| Crystal | Symmetry | System | Theory | Result |
|---|---|---|---|---|
| KAgF₅ | - | slab model of the (100) surface, about 13 Å thick (on the ordered crystal's own axes), with Cl for the outermost F | r2SCAN | mean density of states in a window of roughly ±0.2 eV centred on EF 0.187 states/eV per atom |
| Pt₄Ni₄Ga | - | slab model of the (100) surface, about 8 Å thick (on the ordered crystal's own axes), with Fe for the outermost Ni | r2SCAN | work function 4.39 eV |
| InAl3PAs3 | P3m1 | (11-20) surface, 10.1 Å film | HSE06 | electron affinity (EA) 3.68 eV |
| hexagonal Ti₃AsSe₃ | P6₃/m | (0001) face, 7.0 Å film | r2SCAN | electron affinity (EA) 4.49 eV |